Calculated properties

We ran r2SCAN+U on rhombohedral Cs₃Ru₂Cl₉ [R3m, rhombohedral] and found that its theoretical bandgap is 0.66 eV.
We ran DD-RSH-CAM with spin-orbit coupling on CsSr2Br4Cl [I4/mcm] and found that its theoretical bandgap is 7.45 eV.
When InPaF6 [Cmme] is calculated with HSE06 hybrid DFT, the theoretical bandgap is 2.74 eV.
When BeB2S4 [Pc] is calculated with HSEsol, the theoretical bandgap is 3.57 eV.